First-principles data

Compound, Space group, System, Theory, Result, experiment
HgS, P63mc, started as P63mc (form 2), PET-OMat-S (machine-learned potential), enthalpy of formation -0.1 eV per atom, "HgS (α (cinnabar), P3121): formation enthalpy = -58.2 kJ/mol (298 K)"
Lu3GeN3O2, Fmm2, -, DFT (PBEsol), atomic volume 12 Å3/atom, -